At the SG4 level, Sc2RhCoGa4 (Amm2) shows a V/N of 15.7 Å³/atom.